First-principles data

With r2SCAN meta-GGA, we obtain for rhombohedral CuCa2LiSeS2 (R-3m, no. 166) a calculated band gap Eg of 1.63 eV.